formula; space group; case; theory; remark; result; expt.
AuAgKFrTe₂; P-3m1; SL with (m, n) = (2, 2); PET-MAD-S 1.6 (machine-learned potential); -; formation energy -0.74 eV/atom; -
cubic barium zirconate; Pm-3m; -; SCAN+rVV10; -; calculated band gap 3.73 eV; band gap = 5.3 eV (cubic perovskite)
hexagonal Gd2O3; P-3m1; -; DFT (PBEsol); -; formation energy -3.56 eV/atom; Gd2O3 (Ia-3): formation enthalpy = -1819.6 kJ/mol (298.15 K)
ScRbSeS; Pm; SL with (m, n) = (1, 1); PET-OMAD-S (machine-learned potential); -; formation energy -1.67 eV/atom; -
Pt₂FeMo; P4/mmm; -; DFT (LDA); -; "density of states within about 0.4 eV of the Fermi level 0.775 states/eV per atom; spin polarisation near the Fermi level -22.75 %; shear modulus (Hill average) 146.9 GPa; Young's modulus (Hill average) 374.9 GPa; elastic constant C11 543.6 GPa; elastic constant C12 97.73 GPa"; -
Rb₂MnCl₄ (rubidium tetrachloromanganate(II)); I4/mmm; -; DD-r2SCANH; not the ground state; largest spin moment on one atom 4.648 μB; ordered moment = 4.4 μB (tetragonal, for Mn, 4.2 K)
Cu₄Ni₃Mo; P-4m2; -; DFT (PBEsol); -; "density of states within about 0.4 eV of the Fermi level 0.991 states/eV per atom; largest spin moment on one atom 0.000 μB"; -
W₆MoNb; Pmmn; SL with (m, n) = (2, 2); DFT (r2SCAN); -; density of states within about 0.4 eV of the Fermi level 0.420 states/eV per atom; -